First-principles data

## RbO8 in P4/mmm, neutral Li interstitial, 36-atom cell, Rb-rich
rVV10 results
ΔE_f: -2.24 eV

## tetragonal CrCoAl₅ in P4/mmm, neutral antisite chromium on the cobalt sublattice, supercell size: 28 atoms, reference: pure elements
PET-OMat-S (machine-learned potential) results
ΔE_f: 2.04 eV

## monoclinic Hf₂SnS₄Se₂ in Cm, neutral vacant hafnium site (site 1 of 2), supercell size: 27 atoms, reference: pure elements
r2SCAN+rVV10 results
remark: doubtful: it includes the strain energy of another functional's geometry
ΔE_f: 8.20 eV

## ZnCo2O4 in Fd-3m, neutral Zn vacancy, 28-atom cell, from the pure elements
DFT (r2SCAN) results
ΔE_f: 4.59 eV

## triclinic Nb₈AsP₇ in P1, neutral vacant niobium site (site 1 of 5), supercell size: 32 atoms, reference: pure elements
hybrid DFT (HSE06) results
remark: doubtful: it includes the strain energy of another functional's geometry
ΔE_f: 5.09 eV

## orthorhombic Sn₂GeSi in Ama2, neutral germanium self-interstitial, supercell size: 32 atoms, reference: pure elements
DFT (r2SCAN) results
ΔE_f: 2.07 eV

## tetragonal BaAuIn₂Si in I4mm, neutral vacant silicon site, supercell size: 25 atoms, reference: pure elements
PET-OMat-S (machine-learned potential) results
ΔE_f: 0.85 eV

## rhombohedral MgIn₈Bi₆ in R3̄, neutral indium self-interstitial, supercell size: 30 atoms, reference: pure elements
DFT (PBEsol) results
ΔE_f: -0.17 eV

## AlB2P2As in P21, neutral As-on-P antisite (next to 4 B), 48-atom cell, from the pure elements
BEEF-vdW results
remark: doubtful: it includes the strain energy of another functional's geometry
ΔE_f: 0.50 eV

## rhombohedral Pb₄SSeTe₂ in R3̄m, neutral vacant lead site (next to 3 Se and 3 Te), supercell size: 32 atoms, reference: pure elements
SCAN results
remark: doubtful: it includes the strain energy of another functional's geometry
ΔE_f: 2.34 eV

## hexagonal ScZrCu₄Ga₂ in P6̄m2, neutral antisite scandium on the gallium sublattice, supercell size: 32 atoms, reference: pure elements
MACE-MPA-0 (machine-learned potential) results
ΔE_f: 1.27 eV

## hexagonal FrYO₂ in P6₃/mmc, neutral oxygen self-interstitial, supercell size: 32 atoms, reference: pure elements
hybrid DFT (HSE06) results
remark: doubtful: it includes the strain energy of another functional's geometry
ΔE_f: 2.70 eV